Q: What does GGA-PBEsol give for the (100) surface of Cs3ReO4 (I-42m) (13.4 Å film)?
A: The surface energy is 0.25 J/m^2.

When Al (fcc, Fm-3m) is measured, the mean surface energy is 1.169 J/m² (polycrystal, ultrasonic measurement).
Q: What does r²SCAN give for a (001) slab of Al (Fm-3m) (12.0 Å film)?
A: The surface energy is 1.07 J/m^2.